- aqueous cleavage of the Si-C bond of Si(OH)3-C2H5 (a cluster model of a low-k film, as made or after a plasma) by water, 3 further explicit waters, in pure water, dissociative path: PBE0-D3(BJ)/SMD//B3LYP-D4 (remark: this method missed its lab check) activation free energy at 25 °C (largest rise from the reactants or any earlier minimum) 192.6 kJ mol⁻¹, log10 of the per-bond transition state theory rate in s⁻¹ at 25 °C in pure H2O -21.0
- gas-phase reaction SiH4 + H2S → SiH3(SH) + H2: ωB97M-V//PBE0-D3(BJ) (remark: not checked against measurements; the barrier from the reactants' complex may be much higher) ΔH‡ (298 K), one step, relative to separated reactants 205.2 kJ mol⁻¹, apparent Gibbs free energy barrier of the single step at 298 K and 1 bar, relative to infinitely separated reactants 241 kJ mol⁻¹, apparent Gibbs free energy barrier of the single step at 500 K and 1 bar, relative to infinitely separated reactants 265 kJ mol⁻¹, apparent Gibbs free energy barrier of the single step at 700 K and 1 bar, relative to infinitely separated reactants 289 kJ mol⁻¹
- third transition state in the aqueous cleavage of the Si-Si bond of Si(OSiH3)3-SiH3 (a cluster model of silicon under its native oxide) by HF, 3 further explicit waters, etchant at 1 mol/L, associative path; at this point: H transfer: B3LYP-D4/C-PCM d(Si–Si) for the bond to the leaving group 3.881 angstrom, imaginary frequency magnitude 190 cm-1
- amorphous InGaZnO_x (In/Ga/Zn molar ratio 1/3/6), Zn atom (with a share of the trapped electrons; neighbours O at 1.90, 2.06 and 2.10 Å; nearest metal In at 2.58 Å; 5.87 Å from the defect) at an O vacancy holding one H (charge -1; as H on metal; the missing O was bonded to 1 In, 1 Ga and 1 Zn; nearest metals Ga at 2.1 Å, Zn at 2.3 Å, Zn at 3.1 Å, In at 3.4 Å and Zn at 3.5 Å): r²SCAN (remark: a learned potential made the glass; it may ionize in a larger cell; metals trap two of the electrons, and in HSE06 such forms are almost never as stable as charge +1) gain ΔN_s in sphere-integrated s-state occupation, referenced to the same atom in the defect-free system 0.07
- step in which surface-bound Al(CH3CH(CH2)CH3)2 and ScBr3 react to leave Al(CH3CH(CH2)CH3)2Br and ScBr2 bound to the (111) face of Al3Sc terminated by aluminum and scandium: r2SCAN+rVV10//rev-vdW-DF2 (remark: the same calculation in rev-vdW-DF2 missed its lab check; no saddle was found on the path) barrier along the proposed path, relative to the separately adsorbed reactants 0.96 eV
- reaction [Mn(H2O)6]²⁺ + C2H3O2⁻ ⇌ [Mn(C2H3O2)(H2O)4]⁺ + 2 H2O in aqueous solution, ligand, in any protonation state: acetate: ωB97M-V/C-PCM//B3LYP-D4 with no outer waters (remark: the same calculation in ωB97M-V/SMD missed its lab check) log10 of the association constant at 25 °C 10.9
- SiI2CH2CHCH2 adsorbed on Si-terminated CoSi2(111): rev-vdW-DF2 Si–I bond length in the adsorbate 2.55 angstrom
- monoclinic hafnium(IV) oxide [P2_1/c], O_{i}–O_{i}, in its lowest form at each charge: r²SCAN (remark: the supercell may bias an open shell's anisotropy; not checked against measurements) dE_f/dε_∥ ((001) biaxial strain, tension positive, charge state +1, E_F = E_VBM) -97 meV/%, first derivative of the defect formation energy with respect to tensile strain, [100] uniaxial stress, q = +1, Fermi level pinned at the top of the valence band -15 meV/%
- layered hexagonal phase of AlN with an indium cation fraction of 33.3%, constrained to stay flat, clamped to the wurtzite phase's (0001) plane at 0% biaxial strain, one quasi-random Al32In16N48 cell: r2SCAN+rVV10 (remark: not checked against measurements) a-axis lattice parameter 3.242 angstrom, cell length c 4.928 angstrom
- hydroxyl-terminated hexagonal La2O3(0001) with a surface OH density of 10.0 nm⁻², surface O atom (bonded to 2 La, and to Hf of the adsorbate; 0.2 Å below the adsorbate-free surface's top heavy atom; one of 2 alike) beside the adsorbed product of the step O-H* + O-Hf(NMe2)3* → (O)2Hf(NMe2)2* + HNMe2 (earlier: Hf(NMe2)4 binds at O-H and loses NMe2 as HNMe2), coverage 0.83 per nm²: r2SCAN ΔSCF on r2SCAN+rVV10 geometries (remark: its lab check passed, but had no case like this; one of several forms of this termination; the surface is metastable, as it has a lower form; the substrate's O line converged slowly; the product may have lower forms; a little less sure, as it converged slowly) O 1s core-level shift with respect to the substrate line 0.44 eV, ΔBE_final(O 1s) vs. substrate peak 0.31 eV
- Al3Lu [Pm-3m], point defect C_{i}: GGA-PBEsol (remark: not checked against measurements) formation energy relative to the most stable C site in the extreme Al-rich limit, where a native defect has zero formation energy 0.00 eV, formation energy relative to the most stable C site in the extreme Lu-rich limit, where a native defect has zero formation energy 0.00 eV, formation energy relative to the most stable C site, at the midpoint of the chemical potential range 0.00 eV
- the gas-phase dissociative electron attachment e⁻ + RuF → Ru⁻ + F: B2GP-PLYP-D3(BJ)//ωB97X-D3(BJ) (remark: not checked against measurements; includes a large, rough spin-orbit shift; an atom's spin-orbit lowering may be too small) thermodynamic energy threshold E_thr at 0 K 3.41 eV